We ran GGA-PBEsol on K2TlAlTe4 (space group I-42m) and found that its static ε_r is 13.6.

When Pd5Pb8 (space group Pm-3m) is calculated with r²SCAN, the net spin moment is 0.00 μ_B/atom.

When Na2BaUOS4 (space group Pm) is calculated with r²SCAN, the static ε_r is 24.1.

When SrGa2As2O7 (space group R32) is calculated with r²SCAN, the electron DOS mass is 5.17 m₀, the smallest principal value of the conduction-band effective mass tensor is 1.15 m₀, the vertical energy gap from the conduction band edge to the next band up is 1.12 eV, the hole density-of-states effective mass is 10.81 m₀, the smallest principal effective mass of holes is 2.86 m₀ and the largest principal effective mass of holes is 6.43 m₀.

We ran HSE on Li2AlO2F (space group P-3m1) and found that its calculated E_g^dir is 8.74 eV.

When Na4H2Cl (space group R-3m) is calculated with r²SCAN+rVV10, for the best-conducting or the mean polarisation, the ħω at interband Im ε = 1 (best-conducting or mean polarization) is 4.03 eV and the lowest plasmon resonance energy (max-conductivity or avg. polarization) is 1.70 eV.

When InTaS2 (space group P-6m2) is calculated with r²SCAN+rVV10, the calculated band-gap energy is 0.00 eV.

We ran r²SCAN on VMo2B4 (space group Immm) and found that its spin polarization of the current (negative for minority spin) is 0.0 %, its smallest principal value of the plasma frequency tensor is 5.52 eV, its ħω_p (largest principal component) is 5.92 eV, its average product of resistivity and electron mean free path (ρ × λ) is 8.8 10⁻¹⁶ Ω m², its product of bulk resistivity and mean free path along the most favourable axis is 8.2 10⁻¹⁶ Ω m² and its highest ρλ among the transport axes is 9.2 10⁻¹⁶ Ω m².